HSE06 (partly with r2SCAN force constants) + T-matrix and Boltzmann transport gives W on Ga's site in ZnInGaO4 (space group R3m) (ordered model, charge +3, no free-carrier scattering, averaged over directions) (remark: the same calculation in r2SCAN missed its lab check on dopants that give free carriers; the defect's scattering is probably a little low; the real, disordered material conducts heat much less well) a threshold defect concentration (lowering the lattice thermal conductivity at 300 K by 10%) of 2e+19 cm⁻³ and a threshold defect concentration (lowering the lattice thermal conductivity at 300 K by 50%) of 3.5e+20 cm⁻³.